Formula	Symmetry	Case	Theory	Result
zirconium chromium nitride Zr3Cr2N5	C2/m	(100) surface plane, 4.4 Å slab	PET-OMat-S (machine-learned potential)	E_surf 1.69 J/m2
(100) intermetallic Ti2Co2Pd surface	P4/mbm	10.1 Å slab	r2SCAN	WF 3.96 eV